When a neutral vacancy on the gold sublattice in Au1 La2 Rh2 in P4/mbm (30-atom cell) is calculated with HSE12s, the DOS near EF (about ±0.4 eV) is 0.476 states/eV per atom.
We ran LDA on La substituting for U in UOs2 in P63/mmc (25% La) and found that its DOS near EF (about ±0.4 eV) is 1.645 states/eV per atom, its total magnetization of the cell is 0.000 μB and its maximum spin magnetic moment on a single atom is 0.000 μB.
When neutral antisite platinum on the nickel sublattice (site 3 of 4) in Co1 Fe6 Ni4 Pt1 in Cm (36-atom cell, from the pure elements) is calculated with r2SCAN, the defect formation energy is -0.52 eV.
When the (110) surface plane of Al5 Au1 Ru4 in P4/mmm (8.6 Å film) is calculated with r2SCAN, the vacuum work function is 4.80 eV.